First-principles data

reaction RuCp2* + H* → Ru(Cp)* + CpH* on Ru(0001) precovered with 7.5 H per nm², in-plane cell area 1.59 nm² by harmonic transition-state theory on r2SCAN+rVV10//rev-vdW-DF2 (remark: the same calculation in rev-vdW-DF2 missed its lab check on clean surfaces' barriers; the path may rise further; only an estimate, as no saddle converged; may be too fast, as any rise to the separated fragments isn't counted) → log10 of the forward rate coefficient in s⁻¹ per surface site at 200 °C, for unit coverages of the reactants -8.7, log10 of the forward rate coefficient in s⁻¹ per surface site at 300 °C, for unit coverages of the reactants -5.0, log10 of the forward rate coefficient in s⁻¹ per surface site at 400 °C, for unit coverages of the reactants -2.3
bond-breaking step that turns adsorbed CNH2 into adsorbed CNH plus hydrogen adatom on Al/Ni-terminated NiAl(110) by harmonic transition-state theory on r2SCAN+rVV10//rev-vdW-DF2 (remark: the same calculation in rev-vdW-DF2 missed its lab check on barriers) → decadic logarithm of the forward rate coefficient in s⁻¹ at 200 °C 1.0, decadic logarithm of the forward rate coefficient in s⁻¹ at 300 °C 3.0, decadic logarithm of the forward rate coefficient in s⁻¹ at 400 °C 4.4, log10 of the reverse rate constant in s⁻¹ at 300 °C, per site at unit coverages -0.3
N(CH3)2 transfer from adsorbed Zn(N(CH3)2) to the Mo(110) surface leaving a bare Zn adatom by harmonic transition-state theory on r2SCAN+rVV10//rev-vdW-DF2 (remark: the same calculation in rev-vdW-DF2 missed its lab check on barriers; the saddle has no imaginary mode on a rigid slab; the barrier may be too low, as DFT didn't follow the whole path) → decadic logarithm of the forward rate coefficient in s⁻¹ at 200 °C 12.0, decadic logarithm of the forward rate coefficient in s⁻¹ at 300 °C 12.2, decadic logarithm of the forward rate coefficient in s⁻¹ at 400 °C 12.4, log10 of the reverse rate constant in s⁻¹ at 300 °C, per site at unit coverages 7.5
reaction of adsorbed Hf(NH2)Cl3 to give adsorbed Hf(HCl)(NH)Cl2 on a slab of HfN(100) terminated by Hf/N by harmonic transition-state theory on RPBE//rev-vdW-DF2 (remark: the program warned about an electronic state) → decadic logarithm of the forward rate coefficient in s⁻¹ at 200 °C -14.6, decadic logarithm of the forward rate coefficient in s⁻¹ at 300 °C -9.5, decadic logarithm of the forward rate coefficient in s⁻¹ at 400 °C -5.9, 300 °C reverse rate constant, log10(k/s⁻¹) 13.1